Computed values

r²SCAN+rVV10//rev-vdW-DF2 gives the reaction Rh(hfac)(CO)2* → Rh(CO)2* + hfac* on Rh(211) precovered with 1.1 hfac per nm² (1.78 nm² cell, hfac: hexafluoroacetylacetonate) (remark: the same calculation in rev-vdW-DF2 missed its lab check on clean surfaces' barriers; DFT didn't follow the whole path; the slab's lower magnetic state isn't used; it binds differently on the clean surface; the clean surface's value is doubtful) a transition-state energy relative to that on the clean surface, both referenced to the gas phase of 1.59 eV.

r²SCAN+rVV10//rev-vdW-DF2 gives the reaction N2H4* → NH2NH* + H* on Ir(211) precovered with 1.6 (Cp) per nm² (1.82 nm² cell) (remark: the same calculation in rev-vdW-DF2 missed its lab check on clean surfaces' barriers; the clean surface's cell may differ in width) a transition-state energy relative to that on the clean surface, both referenced to the gas phase of 0.41 eV.

rev-vdW-DF2 gives the reaction Ru(C2H5)Cp(CO)2* → Ru(C2H4)Cp(CO)2* + H* on CO-precovered Ru(10-15) (8.9 nm⁻²) (slab cell with a surface area of 1.69 nm²) (remark: this method missed its lab check on clean surfaces' barriers; it binds differently on the clean surface) a transition-state energy relative to that on the clean surface, both referenced to the gas phase of 0.96 eV.

optB88-vdW//rev-vdW-DF2 gives the reaction TiCpCl3* → TiCl3* + (Cp)* on Si-terminated C54-TiSi2(111) precovered with 8.8 Si per nm² (slab cell with a surface area of 1.36 nm²) (remark: the same calculation in rev-vdW-DF2 missed its lab check on clean surfaces' barriers; it binds differently on the clean surface) a transition-state energy relative to that on the clean surface, both referenced to the gas phase of 0.52 eV.

RPBE//rev-vdW-DF2 gives the reaction MoO2Br2* + Zn* → MoO2Br* + ZnBr* on Mo(110) precovered with 14.3 Zn per nm² (1.12 nm² cell) (remark: the clean surface's value is doubtful; the top lies below the separated reactants or products) a transition-state energy relative to that on the clean surface, both referenced to the gas phase of 2.82 eV.

rev-vdW-DF2 gives the reaction CoH(PF3)4* → CoH(PF3)3* + PF3* on Co/Si-terminated CoSi(100) precovered with 15.4 Si per nm² (1.56 nm² cell) (remark: this method missed its lab check on clean surfaces' barriers; the layer is metastable; a lower path, on which other bonds change too, may exist; it binds differently on the clean surface; the clean surface's cell may differ in width; the clean surface's value is doubtful) a transition-state energy relative to that on the clean surface, both referenced to the gas phase of 1.09 eV.

r²SCAN+rVV10//rev-vdW-DF2 gives the reaction cyclo[C(CHCH2)CHCHCHCH]* → cyclo[C(CCH2)CHCHCHCH]* + H* on Ru/Si-terminated CsCl-type RuSi(110) precovered with 14.4 Si per nm² (slab cell with a surface area of 0.97 nm²) (remark: the same calculation in rev-vdW-DF2 missed its lab check on clean surfaces' barriers; the barrier may be too high, as the path starts above the reactants' lowest state; the surface itself rearranges; the layer rearranges into a higher form than its reference, and a lower one may exist) a transition-state energy relative to that on the clean surface, both referenced to the gas phase of 0.64 eV.

r²SCAN+rVV10//rev-vdW-DF2 predicts that the reaction Ru(acac)3* → Ru(CH3C(O)CC(CH3)O)(acac)2* + H* on Al-terminated RuAl(100) precovered with 22.3 Ru per nm² (1.61 nm² cell, acac: acetylacetonate) (remark: the same calculation in rev-vdW-DF2 missed its lab check on clean surfaces' barriers; may include the slab's own magnetism; the search may have missed a lower arrangement of the layer; it binds differently on the clean surface) has a transition-state energy relative to that on the clean surface, both referenced to the gas phase of -5.22 eV.

RPBE//rev-vdW-DF2 predicts that the reaction Al(N(CH3)2)3* → Al(N(CH3)2)2* + N(CH3)2* on Al/Sc-terminated Al3Sc(111) precovered with 3.4 N(CH3)2 per nm² (slab cell with a surface area of 2.03 nm²) (remark: the layer rearranges into a higher form than its reference, and a lower one may exist; it binds differently on the clean surface) has a transition-state energy relative to that on the clean surface, both referenced to the gas phase of 2.50 eV.